{"compound": "AuCu2I3", "space_group": "P3m1", "system": "+2.4% strain applied along the [11-20] axis", "method": "GGA-PBEsol", "average electron effective mass [m0]": 0.10}
{"compound": "GaAl2P2N", "space_group": "Imm2", "method": "PBE+D3(BJ)", "remark": "doubtful: it includes the strain energy of another functional's geometry", "heat of formation [eV per atom]": -0.50}
{"compound": "NbSeTe", "space_group": "P3m1", "method": "PBE+D3(BJ)", "energy difference ΔE with respect to the P-6m2 arrangement having 35% dissimilar-atom pairs [meV atom⁻¹]": -0.800}
{"compound": "CrTiPSb", "space_group": "P3m1", "system": "at 2 GPa", "method": "SevenNet-l3i5 (machine-learned potential)", "mean atomic volume [Å^3/atom]": 16.6}
{"compound": "VSnSe4", "space_group": "P-3m1", "method": "LDA", "remark": "doubtful: it includes the strain energy of another functional's geometry", "heat of formation [eV per atom]": -0.42}
{"compound": "Al3In", "space_group": "Pm-3m", "method": "PBE+SOC", "mean atomic volume [Å^3/atom]": 19.2}
{"compound": "YAlN2", "space_group": "P3m1", "system": "(0001) in-plane biaxial strain of -1.6%", "method": "GGA-PBEsol", "strain perpendicular to the (0001) plane [%]": 1.774}
{"compound": "cubic CsSnBr3", "system": "+2% strain along the [110] axis, no transverse cell relaxation", "method": "PBE+D3(BJ)", "remark": "without LO-TO splitting", "top zone-centre optical mode [1/cm]": 51}
{"compound": "Ti6AlSiC4", "space_group": "P-6m2", "method": "GGA-PBE", "density of states within about 0.4 eV of the Fermi energy [states/eV per atom]": 0.324}
{"compound": "Ni4SiGeO8", "space_group": "F-43m", "method": "LDA", "remark": "doubtful: the gap is so narrow that the bands may be inverted", "mh* (harmonic average over directions) [m0]": 1.658}
{"compound": "tetragonal SrRuO3", "space_group": "I4/mcm", "method": "GGA-PBEsol", "remark": "doubtful", "highest spin magnetic moment among all atomic sites [μ_B]": 1.094, "measured": "SrRuO3 (perovskite, Pnma): ordered moment = 1.4 μB (for Ru, neutron diffraction)"}
{"compound": "InSnO3Br", "space_group": "Pmmm", "system": "(001) in-plane biaxial strain of +1.6%", "method": "GGA-PBEsol", "mean atomic volume [Å^3/atom]": 16.3}
{"compound": "A15 V3Ir", "method": "LDA", "density of states within about 0.2 eV of the Fermi energy [states/eV per atom]": 0.723}
{"compound": "AlVC2", "space_group": "P3m1", "method": "revTPSS", "remark": "doubtful: it includes the strain energy of another functional's geometry", "heat of formation [eV per atom]": 0.09}
{"compound": "Mg4SSe2Te", "space_group": "Pmm2", "method": "PW91", "mean atomic volume [Å^3/atom]": 28.2}
{"compound": "SiC3", "space_group": "P-4m2", "method": "PET-MAD-S 1.6+D3(BJ) (machine-learned potential)", "mean atomic volume [Å^3/atom]": 7.9}